crystal  symmetry  case  method  result  experimental value
SbTe5  P2/m  -  optB86b-vdW  cell volume per atom 31.8 Å^3/atom  -
SrC2-II  C2/c  -  r2SCANh  formation energy per atom -0.14 eV/atom  SrC2 (I4/mmm): formation enthalpy = -75 kJ/mol (298 K)
LiFeSe2  Pna21  -  r2SCAN+rVV10  volumetric mass density 4.02 g/cc; ΔE vs. competing phases 5 meV atom⁻¹; atomization energy per atom 3.75 eV/atom  -
SrTa2H6  Cc  (110) surface  DFT-r2SCAN  surface formation energy 1.03 J m-2  -
CuGaVO5  Pnma  -  r2SCAN+U  largest altermagnetic splitting between spin-up and spin-down bands 0.10 eV; average AM spin splitting 0.009 eV; energy by which the lowest altermagnetic ordering is favored over its best non-AM competitor 0.6 meV per magnetic atom  -
CuMg2InSe4  I-42m  -  DFT-HSE06  calculated minimum direct band gap 1.86 eV  -
wurtzite BeSe  -  -  DFT-r2SCAN  formation energy per atom -0.93 eV/atom  -
BaNiInO4  P21/c  -  r2SCAN+U  formation energy per atom -1.89 eV/atom  -
Ca5CAs2  P21/m  -  DFT-r2SCAN  volumetric mass density 2.92 g/cc; ΔE vs. competing phases 93 meV atom⁻¹; atomization energy per atom 3.81 eV/atom; electronic density of states at the Fermi level N(E_F) 0.11 per eV per atom  -
La4Ni2Ru  I-42d  -  DFT-r2SCAN  formation energy per atom -0.24 eV/atom  -
Ba2Sc2Se5  P-3m1  -  DFT-r2SCAN  cell volume per atom 29.7 Å^3/atom  -
MgHgZn2Te4  I-4  -  r2SCAN+rVV10  formation energy per atom -0.55 eV/atom  -